First-principles data

tetragonal MoWRe2O12 (P4mm) | MACE-MPA-0 (machine-learned potential) | bulk modulus B0 171 GPa